DFT results

[harmonic transition-state theory on r2SCAN+rVV10//rev-vdW-DF2] the reaction HCOOH* + Cl* → HCOO* + HCl* on Mo(321) precovered with 7.2 Cl per nm², 1.11 nm² cell (remark: the same calculation in rev-vdW-DF2 missed its lab check on clean surfaces' barriers; the barrier may be too high, as the path starts above the reactants' lowest state; the layer rearranges into a higher form than its reference, and a lower one may exist): log10 of the backward rate constant in s⁻¹ (300 °C, per site at unit coverages) = 6.8
[harmonic transition-state theory on rev-vdW-DF2] the reaction C6H6* → cyclo[CCHCHCHCHCH]* + H* on Si-terminated tetragonal WSi2(112) precovered with 14.5 Si per nm², 1.24 nm² cell (remark: this method missed its lab check on clean surfaces' barriers; the surface itself rearranges; the layer rearranges into a lower form than its reference; the search may have missed a lower arrangement of the layer): log10 of the backward rate constant in s⁻¹ (300 °C, per site at unit coverages) = -1.5
[harmonic transition-state theory on RPBE//rev-vdW-DF2] dissociation of adsorbed SiHCl3 into adsorbed SiCl3 and H on Rh(100) (remark: it probably has a faster way to split; the saddle is mainly another motion than the bond's breaking): log10 of the backward rate constant in s⁻¹ (300 °C, per site at unit coverages) = -2.4, log10 of the reaction probability per collision from the gas (300 °C) = -8.4
[harmonic transition-state theory on optB88-vdW//rev-vdW-DF2] the reaction MoCl5* → MoCl4* + Cl* on Si-terminated tetragonal MoSi2(112) precovered with 19.4 Mo per nm², 1.24 nm² cell (remark: the same calculation in rev-vdW-DF2 missed its lab check on clean surfaces' barriers; an adsorbed state may be short-lived; it may split as it lands; the surface itself rearranges; the layer rearranges into a lower form than its reference; the saddle has no imaginary mode on a rigid slab; further bonds break past the saddle): log10 of the backward rate constant in s⁻¹ (300 °C, per site at unit coverages) = -4.6
[harmonic transition-state theory on r2SCAN+rVV10//rev-vdW-DF2] Ni(C2H5)Cl* → Ni(C2H4)Cl* + H* on the Al-terminated Ni2Al3(10-11) surface (remark: the same calculation in rev-vdW-DF2 missed its lab check on barriers; a bond is so stretched that an adsorbate may be little more than its pieces; the barrier may be too low, as DFT didn't follow the whole path): log10 of the backward rate constant in s⁻¹ (300 °C, per site at unit coverages) = 9.3
[harmonic transition-state theory on r2SCAN+rVV10//rev-vdW-DF2] the reaction Al(CH3)3* → Al(CH3)2* + CH3* on Al-terminated θ-CuAl2(001) precovered with 2.2 hfac per nm², 1.83 nm² cell, hfac: hexafluoroacetylacetonate (remark: the same calculation in rev-vdW-DF2 missed its lab check on clean surfaces' barriers; the layer rearranges into a lower form than its reference; the surface itself rearranges; the layer has a lower arrangement that the search missed; counts from the reactant's rearranged layer; the search may have missed a lower arrangement of the layer): log10 of the backward rate constant in s⁻¹ (300 °C, per site at unit coverages) = 2.9
[harmonic transition-state theory on optB88-vdW//rev-vdW-DF2] *HCHO → *CH2 + *O on C2H5*-precovered Ru(0001), 5.9 C2H5* nm⁻², 1.02 nm² surface supercell (remark: the same calculation in rev-vdW-DF2 missed its lab check on clean surfaces' barriers; the layer rearranges into a higher form than its reference, and a lower one may exist): log10 of the backward rate constant in s⁻¹ (300 °C, per site at unit coverages) = -2.9